Calculated properties

At the r2SCAN meta-GGA level, the (010) surface of MnCo2B (space group Pnma) shows a surface energy of 2.6 J m⁻².